Computed values

compound; space group; case; theory; electron band mass [m₀]; experimental value
Ge4SSe2Te; No. 6; -; r²SCAN+rVV10; 0.35; -
zinc monoselenide (ZnSe); No. 186; on the lattice of ZnS; DFT (PBE); 0.12; unstrained ZnSe (zincblende, F-43m): electron mass = 0.14 m_e